Formula & System & Method & Remark & O 1s binding energy shift in the initial-state approximation, relative to the O mean in the pristine film [eV] & Change in the atom's initial-state O 1s binding energy on introducing the defect [eV] \\
\hline
InGaZnO$_4$ (amorphous, quench rate = 270 K/ps) & O atom (bonded to 1 In, 1 Ga and 2 Zn; 3.36 Å from the defect) (the higher in shift of 2 such) at an O vacancy (charge 0; the missing O was bonded to 2 In and 1 Zn; nearest metals Zn at 1.7 Å, In at 1.9 Å, In at 2.4 Å, Zn at 2.9 Å and Zn at 3.1 Å) & r2SCAN & not checked against measurements; a learned potential made the glass; with the core hole its sign may differ & 0.21 & -0.37 \\